Compound	System	Theory	Remark	d_avg of the bonds involved in the stretching mode [Å]
(101) surface of α-cristobalite SiO₂ with 4.9 Q³ silanols/nm²	band of the Hf-O stretch of O bonded to Hf and Y (one mode per cell) at the reacting site after the step Y-O-H* + HfCl4 → Y-O-HfCl3* + HCl (earlier: YCp3 binds at O-H and loses Cp as CpH, then H2O replaces the grafted group's Cp with OH, releasing CpH (twice)), cell area 1.6 nm²	PBEsol	another conformer than in r2SCAN+rVV10; one OH had gained or lost an atom beforehand, which the equation doesn't show; the product may have lower forms	1.840
hydroxylated monoclinic HfO2(-111), with 2.3 terminal OH and 2.3 bridging OH per nm²	band of the antisymmetric Si-Cl stretch of Cl bonded to Hf and Si (mixed with the antisymmetric Hf-O stretch of O bonded to three Hf and Si; antisymmetric Hf-O stretch of OH bonded to two Hf; one mode per cell) at the reacting site after the step O-H* + SiCl4 → O-SiCl3* + HCl, 1.3 nm² cell	rev-vdW-DF2	the product may have lower forms	2.187